First-principles data

Ge2SnN4 in R3m
functional: DFT-PBEsol
mean electron mass: 0.15 m_e

cubic AlNbO₄ in #216
functional: DFT-r2SCAN
mean electron mass: 2.39 m_e

tetragonal PbGaAlTe₄ in #125
functional: mTASK
mean electron mass: 0.11 m_e

tetragonal MgGa₂Se₄ in #111
functional: TM
mean electron mass: 0.18 m_e

trigonal InGaAlP₃ in #156
functional: DFT-PBEsol
mean electron mass: 0.13 m_e

tetragonal AuTaF₆ in #132
functional: vdW-DF
mean electron mass: 0.68 m_e

LiCaAs in P-6m2
functional: LDA (VWN)+SOC
remark: doubtful: the gap is so narrow that the bands may be inverted
mean electron mass: 0.59 m_e

tetragonal RbMg₄P₂As in #123
functional: MVS
mean electron mass: 0.38 m_e